Calculated properties

IrSn$_{2}$ (space group Fm-3m), $\mathrm{Ni_{Sn}}$, 1 of 16 replaced by r2SCAN => lattice parameter along the a axis 6.324 Å, ⟨d$_{NN}$⟩ (dopant site, 4-fold coordination) 2.715 Å, relative change in volume per atom -1.781 %
La$_{2}$Ag$_{3}$CuSn$_{4}$ (space group P-4m2), neutral $\mathrm{V_{Sn}}$ (site 1 of 3), 30-atom supercell, elemental reference states by r2SCAN (remark: doubtful: it includes the strain energy of another functional's geometry) => defect formation enthalpy ΔH$_{f}$ 0.7 eV
Mg$_{2}$HfZn$_{3}$ (space group P4/mmm), (101) slab, thickness t = 12.0 Å by rev-vdW-DF2 (remark: doubtful: it includes the strain energy of another functional's geometry) => E$_{surf}$ 1.3 J/m^2
Y$_{4}$Ru$_{3}$Ni (space group I4/mmm), (100) slab, thickness t = 11.9 Å by HISS => computed energy gap 0.0 eV
cuprite Cu$_{2}$O, (311) slab, thickness t = 7.6 Å by r2SCAN+D4 (remark: doubtful: the gap is so narrow that the bands may be crossed or inverted) => computed energy gap 0.1 eV [experimental value: bulk Cu2O (cuprite, Pn-3m): band gap 2.1 eV]
SrCaI4 (space group P2/m), Te substituting for I (next to 1 Ca and 2 Sr), 1 in 16 by r2SCAN+D3(BJ) => total spin magnetic moment of the cell 1 μ_B, highest spin moment of any atom 0.613 μ_B
Nb$_{3}$Se$_{4}$ (space group P6$_{3}$/m), $\mathrm{Br_{Se}}$ (6-fold site), 1 of 24 replaced by PBEsol => substitution energy 1.0 eV
Rb$_{3}$O$_{4}$F (space group I4/mmm), (110) slab, thickness t = 11.4 Å by r2SCAN => E$_{surf}$ 0.2 J/m^2
PdAuIn (space group R-3m), (11-20) surface, 4.4 Å film by PBEsol => workfunction 4.5 eV
Li2TiN2 (space group P-3m1) by GW (G0W0 from r2SCAN) => computed energy gap 1.8 eV
Ta$_{2}$CoAl$_{3}$ (space group P6$_{3}$/mmc) by PBEsol => E$_{f}$ -0.4 eV per atom
YZrP$_{2}$ (space group R-3m) by PBEsol => DOS within ~0.2 eV of E$_{F}$ 0.381 states/eV per atom, mean Fermi speed 6.361 10⁵ m/s
LiCeSn$_{2}$ (space group Cmcm), (001) slab, thickness t = 9.0 Å by PBEsol => nearest-neighbor distance averaged over all atoms 2.867 Å, z$_{max}$ − z$_{min}$ of the slab's atomic positions 8.411 Å, closest atom–atom distance 2.654 Å
Hf$_{2}$Pt$_{9}$Zn (space group P4/mmm), $\mathrm{Zr_{Hf}}$, 1 of 8 replaced by PBEsol => DOS within ~0.4 eV of E$_{F}$ 0.503 states/eV per atom
Rb$_{2}$CdFCl$_{3}$ (space group Immm), (010) slab, thickness t = 12.9 Å by r2SCAN => conduction band minimum below the vacuum level 2.5 eV
MgAu5Cu4 (space group P4/mmm), neutral Cu vacancy (next to 8 Au and 6 Cu), 40-atom cell by r2SCAN-L => DOS within ~0.4 eV of E$_{F}$ 0.289 states/eV per atom
A-type Y$_{2}$O$_{3}$, (10-11) slab, thickness t = 22.1 Å by r2SCAN+D3(BJ) => E$_{surf}$ 2.3 J/m^2 [experimental value: Y2O3 (cubic, Ia-3): mean surface energy 1.66 J/m² (surface enthalpy)]
L21 YCu$_{2}$In by r2SCAN => E$_{f}$ -0.4 eV per atom
SrMgAu5 (space group I-4m2), (100) surface, 7.1 Å film by r2SCAN => nearest-neighbor distance averaged over all atoms 2.801 Å, z$_{max}$ − z$_{min}$ of the slab's atomic positions 5.971 Å, closest atom–atom distance 2.690 Å
SrCu3Ge2 (space group P63/mmc), Ni substituting for Cu (7-fold site), 1 in 18 by HISS => DOS within ~0.4 eV of E$_{F}$ 0.322 states/eV per atom
ZrIrAs (space group P31m), $\mathrm{Ge_{As}}$ (next to 3 Ir and 6 Zr), 1 of 9 replaced by r2SCAN+rVV10 (remark: doubtful: the average over energy may be far from the value at the Fermi level itself, and can even change the other way) => DOS within ~0.4 eV of E$_{F}$ 0.562 states/eV per atom
TlAuSe (space group C2/m), $\mathrm{Bi_{Se}}$, 1 of 12 replaced by PBEsol => substitution energy 1.2 eV
ZrNiSi (space group Imm2) by r2SCAN+rVV10 => DOS within ~0.4 eV of E$_{F}$ 0.544 states/eV per atom
Ti2CrTa3C6 (space group C2/m), neutral Ta vacancy (site 1 of 2), 24-atom cell by PBEsol+DMFT => highest long-lived on-site d-electron moment in the paramagnetic (PM) phase 0.694 μ_B, largest unscreened (instantaneous) d-shell local moment 2.014 μ_B